According to r²SCAN, KRuO3 (#11) has a K-site bond length averaged over the 4 nearest neighbours of 2.709 Å.